Simulation summary

| Compound | Space group | Method | Phonon-limited resistivity at 300 K along the best direction in r2SCAN [μΩ cm] | Ratio of the highest to the lowest resistivity by direction in r2SCAN | Phonon-limited resistivity at 77 K by Ziman's formula in r2SCAN [μΩ cm] | Rise of the phonon-limited resistivity with temperature at 300 K [% per K] | Drude lifetime of the electrons at 300 K in r2SCAN [fs] | Plasma energy in r2SCAN [eV] |
|---|---|---|---|---|---|---|---|---|
| FeRh3Be16Al4 | P-43m | r2SCAN | 24.17 | 1.00 | 1.03 | 0.534 | 27.7 | 2.70 |